Computed values

We ran DFT-HSE06 on the F–In complex (F$_{O}$–In$_{Sn}$) in cassiterite (tin(IV) oxide) (charge +1, spin 1/2, about Cs symmetry, nucleus: Sn with 6 O at 2.01 to 2.18 Å, 2.18 Å from the atom with the most spin) (remark: the isotropic part lacks core polarization) and found that its isotropic ¹¹⁹Sn hyperfine coupling a is 107 MHz and its axial ¹¹⁹Sn hyperfine coupling b (A∥ = a + 2b) is 5.61 MHz.